hexagonal ScAg3Zn2 [P63/mmc, No. 194] by DFT-r2SCAN => lattice parameter along the a axis 4.507 angstrom, c-axis length 11.72 angstrom
PtAu3 [Pmm2] by AM05 => electronic DOS in a window of about ±0.4 eV centered on the Fermi energy 0.451 states/eV per atom
triclinic In5GaAs2Sb4 [P1, No. 1], neutral Ga-on-Sb antisite (site 4 of 4), vs. pure elements, 36 atoms/cell by SOGGA11 (remark: doubtful: it includes the strain energy of another functional's geometry) => energy of formation 0.79 eV
monoclinic BaCu4P2 [C2/m, No. 12] by DFT-r2SCAN => formation energy -0.49 eV per atom
Ru2Al3 [I4/mmm], Ag substituting for Al (next to 6 Al and 8 Ru), 1 in 15 by DFT-r2SCAN => electronic DOS in a window of about ±0.4 eV centered on the Fermi energy 0.315 states/eV per atom
trigonal CoAl6Si2 [P31m, No. 157] by optB86b-vdW => electronic DOS in a window of about ±0.4 eV centered on the Fermi energy 0.255 states/eV per atom
WP2 [C2/m], Br substituting for P (6-fold site), 1 in 24 by DFT-HSE06 => electronic DOS in a window of about ±0.4 eV centered on the Fermi energy 0.224 states/eV per atom
monoclinic Nb4WSe10 [Cm, No. 8], neutral Se monovacancy (site 3 of 10), 45-atom supercell by DFT-r2SCAN => electronic DOS in a window of about ±0.4 eV centered on the Fermi energy 0.627 states/eV per atom